Calculated properties

With vdW-DF2, we obtain for Cr substituting for Mo (next to 4 S and 2 Se) in Ta2Mo3S5Se5 (space group P1) (1 in 6) (remark: doubtful: it includes the strain energy of another functional's geometry) a substitution energy of 0.91 eV. Calculations on an O-on-Cl substitution in cubic perovskite thallium manganese chloride (space group Pm-3m) (substituted fraction x = 1/18) with PBEsol+DMFT yield a largest lasting moment of a d shell in the paramagnet of 4.852 μB and a largest instantaneous moment of a d shell of 4.866 μB.